First-principles data

crystal  symmetry  case  theory  remark  calculated E_gap [eV]
AgZn2GaSe4  I-42m  -1.2% uniaxial strain along [110]  MS0  -  1.11
monoclinic V2Se5  C2/c  -  HSE12s  doubtful  0.83
tetragonal WCu2In  P4/mmm  -  HSE12s+SOC  -  0.00
tetragonal K2TeBr4I2  I4/m  (001) plane strained biaxially by -1.5%  HSE  -  2.37
monoclinic Bi3SbO2S4  Cm  -  LDA  -  1.22
CdZn3Se2Te2  Pm  -2.4% biaxial strain in the (010) plane  LDA  doubtful: the result may owe much to the strain of another method's geometry  0.38
Hf5Hg  P4/mmm  -  GGA-PBEsol  -  0.00
orthorhombic NaKTl2Br4  Cmmm  -  DSH  -  3.88